We ran r2SCAN+rVV10//rev-vdW-DF2 on the loss of one O atom from adsorbed MoO2Cl to the Mo(321) surface, leaving MoOCl* and O* (remark: the same calculation in rev-vdW-DF2 missed its lab check) and found that its activation barrier from the adsorbed reactant is 0.38 eV.
When the etch step (*Si)SiH2Cl → *SiH + SiHCl(g) (SiHCl leaving) on Si(111) with a full layer of H, one on each top Si atom (1.15 nm² cell) is calculated with r2SCAN+rVV10 (remark: the saddle covers only part of the step), the Si-H distance at the transition state (a bond that the reaction forms) is 1.72 Å, the Si-H distance at the transition state (a bond that the reaction breaks) is 1.68 Å, the Si-Si distance at the transition state (a bond that the reaction breaks) is 2.39 Å and the lower bound on the transition state's imaginary frequency is 182 cm-1.